Compound, Space group, System, experiment, Method, Remark, Result
bismuth trichloride, "P21/c, monoclinic", -, BiCl3 (phase not stated): density = 4.75 g/cm³ (298 K), r²SCAN+D4, -, mass per unit volume 4.98 g/cm³; formation energy with respect to competing phases -264 meV atom⁻¹
NaCl-type silver(I) iodide, -, -, -, r²SCAN+rVV10, -, calculated band gap volume deformation potential 2.90 eV; bandgap shift per unit pressure -67.1 meV per GPa; calculated hydrostatic deformation potential of the lowest direct gap (dE_g^dir/dlnV) -4.44 eV
Ni2ZrAl, "Fm-3m, cubic", -, -, GGA-PBE, -, mass per unit volume 6.80 g/cm³; formation energy with respect to competing phases -14 meV atom⁻¹; E_coh per atom 5.40 eV/atom; density of states at the Fermi level 0.84 per eV per atom
Sr5Sn2P6, "Pbam, orthorhombic", -, -, the Wannier-Mott model (on r²SCAN's masses and permittivity), -, excitonic binding energy E_B from the Mott–Wannier model 0.030 eV; Wannier exciton Bohr radius a_X 28.3 Å
LiCuCrF6, "C2, monoclinic", -, -, r²SCAN+U, -, largest atomic magnetic moment 2.35 μB; net magnetization 0.25 T; FM stabilisation energy against the most favourable competing order -24 meV per magnetic atom
La2SeS2, "Pnma, orthorhombic", "gap: G0W0, wavelength: 589, thickness: 500", -, r²SCAN with independent particles and G0W0's gap, -, polarization-dependent absorption edge shift 0.07 eV; absorption coefficient at 589 nm 0.37 per μm; maximum theoretical power conversion efficiency (PCE) of a solar absorber layer 500 nm thick 14.0 %; ε_∞ (IPA) 6.81
vanadium antimonate, "I41md, tetragonal", -, -, spin-polarised G0W0 from HSE06, -, energy of the lowest unoccupied d state relative to the CBM (G0W0 on HSE06) 1.18 eV
TmWIr6, "Fm-3m, cubic", -, -, r²SCAN, 4f moments left out, magnetic moment 0.00 μ_B/atom
sodium zirconium chloride, "R-3, rhombohedral", -, Na2ZrCl6 (P-3m1): density = 2.34 g/cm³, HSE06+D3, -, calculated smallest valence-to-conduction band separation at the same k-point 4.95 eV; mass per unit volume 2.60 g/cm³; formation energy with respect to competing phases -19 meV atom⁻¹
VRh2Al2, "P4mm, tetragonal", -, -, "PBEsol, quasi-harmonic to first order", -, "α_L (directional mean, 300 K, PBEsol) 8.6 ppm/°C; PBEsol mean coefficient of linear thermal expansion (CLTE) between 300 and 1000 K 9.5 ppm/°C; PBEsol Grüneisen parameter γ at 300 K 1.86; thermal pressure coefficient αK_T at 300 K (PBEsol) 5.28 MPa/K"
cobalt phosphosulfide, "Pmn21, orthorhombic", -, -, r²SCAN, -, average volume per atom 13.4 Å³/atom
Li3TlHg2Te4, I-4m2, -, -, r²SCAN, -, average volume per atom 29.4 Å³/atom
NaLuSi2O4(OH)4, "P21, monoclinic", -, -, r²SCAN+rVV10, -, average volume per atom 9.1 Å³/atom
yttrium oxyiodide, "P4/nmm, tetragonal", -, -, G0W0 with spin-orbit coupling, -, calculated band gap E_g 5.17 eV
UV2O6, "P-31m, trigonal", -, -, r²SCAN+U, -, average volume per atom 11.4 Å³/atom
Li2CuSb, F-43m, -, -, HSEsol, -, ΔE_f -0.53 eV/atom